First-principles data

crystal & symmetry & theory & result \\
\hline
MgPd₅Al₄ & P4/mmm & PET-MAD-S 1.6 (machine-learned potential) & elastic constant C44 83.54 GPa; Poisson's ratio from the Hill-averaged bulk and shear moduli 0.331; longitudinal sound velocity vl (polycrystalline) 5.041 km s⁻¹; transverse acoustic velocity vT in polycrystalline form 2.535 km s⁻¹; Debye temperature from elastic wave velocities 346.6 K \\
RbScTe2 & P63/mmc & GAM & hole eff. mass (directional harmonic avg.) 0.358 m₀ \\